Crystal  Symmetry  System  Method  Remark  Result
ordered Hg0.5Zn0.5Te  R3m  -  PBEsol+D3  doubtful: it includes the strain energy of another functional's geometry  heat of formation -0.20 eV atom⁻¹
ordered Hg0.2Zn0.8S (11-20) surface  R3m  3.8 Å thick film  DFT-PBEsol  -  conduction band minimum below the vacuum level 3.74 eV
CrN (11-20) surface  P-6m2  7.9 Å thick film  DFT-PBEsol  doubtful  average distance from each atom to its closest neighbor 1.940 Å; separation of the film's two opposite outermost atomic planes 6.574 Å; minimum nearest-neighbour distance 1.875 Å
GeGaSbTe4  R3m  -  rVV10  doubtful  D(E) averaged from about 0.2 eV below to about 0.2 eV above EF 0.663 states/eV per atom